Mo at the Σ7 (321)[-111] symmetric tilt grain boundary in fcc Rh (substituting for Rh 1.9 Å from the boundary plane, one solute atom per 0.81 nm²) was studied in DFT-r2SCAN (remark: this method missed its lab check), where its segregation energy relative to a substitutional site in bulk Rh (negative = favorable segregation) equals 0.03 eV.